First-principles data

r2SCAN+rVV10 gives a slab model of the orthorhombic Pbcn HfO2 (111) surface (free-standing, 5 cation layers) (4.9 × 5.7 × 5.2 Å cell setting, bare surfaces, lateral lattice parameters relaxed, areas from the unrelaxed slab) (remark: not checked against measurements; the film left that phase as it relaxed, and what it became depends on the search) a spacing between cation layers 1 and 2 (counted from the surface, mean of both faces) of 2.830 Å and a spacing between cation layers 2 and 3 (counted from the surface, mean of both faces) of 2.849 Å.